{"compound": "InTlK2Cl8", "space_group": "No. 82", "method": "r2SCAN meta-GGA", "lattice constant a [Å]": 6.935, "lattice constant c [Å]": 15.21, "density [g/cm³]": 3.091, "mean distance to the nearest neighbour [Å]": 2.555, "shortest distance from In to its first shell of neighbours [Å]": 2.390, "longest distance from In to its first shell of neighbours [Å]": 2.390}